Simulation summary

| Compound | System | Method | Remark | Position of the maximum in the electron ionisation cross-section [eV] |
|---|---|---|---|---|
| gaseous SiOBr2 | name: dibromooxosilicon | binary-encounter-Bethe (BEB) theory on G0W0 levels//ωB97X-D3(BJ) | not checked against measurements | 70 |
| gaseous SnMe(NH2)3 | name: triamido(methyl)tin | binary-encounter-Bethe (BEB) theory on G0W0 levels//ωB97X-D3(BJ) | not checked against measurements | 72 |
| gaseous GaH3(CO) | name: carbonyltrihydridogallium | binary-encounter-Bethe (BEB) theory on G0W0 levels//ωB97X-D3(BJ) | not checked against measurements | 80 |
| gaseous GaMe3(C2H4) | name: (ethylene)trimethylgallium | binary-encounter-Bethe (BEB) theory on G0W0 levels//ωB97X-D3(BJ) | not checked against measurements | 72 |
| gaseous AsCl3 | name: arsenic trichloride | binary-encounter-Bethe (BEB) theory on G0W0 levels//ωB97X-D3(BJ) | not checked against measurements | 66 |
| gaseous ZnF(OH) | name: fluoro(hydroxo)zinc | binary-encounter-Bethe (BEB) theory on G0W0 levels//ωB97X-D3(BJ) | not checked against measurements | 116 |
| gaseous IF4 | name: iodine tetrafluoride | binary-encounter-Bethe (BEB) theory on G0W0 levels//ωB97X-D3(BJ) | not checked against measurements | 106 |
| gaseous GaH(NMe2)2 | name: bis(dimethylamido)hydridogallium | binary-encounter-Bethe (BEB) theory on G0W0 levels//ωB97X-D3(BJ) | not checked against measurements | 74 |
| gaseous SiMe2Cl2 | name: dichlorodimethylsilane | binary-encounter-Bethe (BEB) theory on G0W0 levels//ωB97X-D3(BJ) | not checked against measurements | 69 |
| gaseous AlMe2(OiPr) | name: isopropoxodimethylaluminium (DMAI) | binary-encounter-Bethe (BEB) theory on G0W0 levels//ωB97X-D3(BJ) | not checked against measurements | 72 |
| gaseous Al(NCO)2 | name: bis(isocyanato)aluminium | binary-encounter-Bethe (BEB) theory on G0W0 levels//ωB97X-D3(BJ) | not checked against measurements | 84 |
| gaseous AlMe3(CO) | name: carbonyltrimethylaluminium | binary-encounter-Bethe (BEB) theory on G0W0 levels//ωB97X-D3(BJ) | not checked against measurements | 70 |
| gaseous BH2(SMe) | name: (methanethiolato)borane | binary-encounter-Bethe (BEB) theory on G0W0 levels//ωB97X-D3(BJ) | not checked against measurements | 66 |
| gaseous GeH3(SMe) | name: (methanethiolato)germane | binary-encounter-Bethe (BEB) theory on G0W0 levels//ωB97X-D3(BJ) | not checked against measurements | 62 |
| gaseous BMe(OEt) | name: ethoxo(methyl)boron | binary-encounter-Bethe (BEB) theory on G0W0 levels//ωB97X-D3(BJ) | not checked against measurements | 76 |
| gaseous BMe2(dmae) | name: (2-dimethylaminoethoxy)dimethylborane | binary-encounter-Bethe (BEB) theory on Hartree-Fock orbitals with an ωB97M-V threshold | not checked against measurements | 78 |
| gaseous BiS | name: bismuth monosulfide | binary-encounter-Bethe (BEB) theory on G0W0 levels//ωB97X-D3(BJ) | not checked against measurements | 50 |
| gaseous GeCl3(OEt) | name: trichloro(ethoxy)germane | binary-encounter-Bethe (BEB) theory on G0W0 levels//ωB97X-D3(BJ) | not checked against measurements | 73 |
| gaseous As(SiH3)3 | name: tris(silyl)arsine | binary-encounter-Bethe (BEB) theory on G0W0 levels//ωB97X-D3(BJ) | not checked against measurements | 56 |
| gaseous GeEt3Cl | name: chlorotriethylgermane | binary-encounter-Bethe (BEB) theory on G0W0 levels//ωB97X-D3(BJ) | not checked against measurements | 69 |
| gaseous GeCl3(NC4H8) | name: trichloro(pyrrolidino)germane | binary-encounter-Bethe (BEB) theory on G0W0 levels//ωB97X-D3(BJ) | not checked against measurements | 71 |
| gaseous BaF2 | name: barium difluoride | binary-encounter-Bethe (BEB) theory on G0W0 levels//ωB97X-D3(BJ) | not checked against measurements; too low, as an outer core shell is left out | 88 |
| gaseous MeCN | name: acetonitrile | binary-encounter-Bethe (BEB) theory on G0W0 levels//ωB97X-D3(BJ) | not checked against measurements | 81 |
| gaseous BH2(OEt) | name: ethoxyborane | binary-encounter-Bethe (BEB) theory on G0W0 levels//ωB97X-D3(BJ) | not checked against measurements | 78 |